First-principles data

B3LYP-D4/C-PCM with 12 explicit outer waters run on [Zr(NO3)(OH)(H2O)5]2+ (solvent: water), dodecahedral, singlet, ligand bound by 2 O; ligand, in any protonation state: nitrate finished: Zr–O(ligand) distance (mean) = 2.364 Å, Zr–O(H) bond length (avg.) = 2.048 Å, mean bond length ⟨Zr–O_w⟩ = 2.224 Å, H-bond count with outer waters (solute as donor) = 10, total number of HBs accepted from the outer solvating waters = 2
B3LYP-D4/C-PCM with 12 explicit outer waters run on [Zr(SO3)(OH)2(H2O)4] in water, dodecahedral, singlet, ligand bound by 2 O; ligand, in any protonation state: sulfite finished: Zr–O(ligand) distance (mean) = 2.279 Å, Zr–O(H) bond length (avg.) = 2.059 Å, mean bond length ⟨Zr–O_w⟩ = 2.321 Å, H-bond count with outer waters (solute as donor) = 8, total number of HBs accepted from the outer solvating waters = 7
B3LYP-D4/C-PCM with 12 explicit outer waters run on [Zr(H3SiO4)(OH)(H2O)6]2+ (solvent: water), dodecahedral, singlet, ligand bound by 1 O, protonated at O ×3; ligand, in any protonation state: silicate finished: Zr–O(ligand) distance (mean) = 2.001 Å, Zr–O(H) bond length (avg.) = 2.099 Å, mean bond length ⟨Zr–O_w⟩ = 2.307 Å, H-bond count with outer waters (solute as donor) = 13, total number of HBs accepted from the outer solvating waters = 2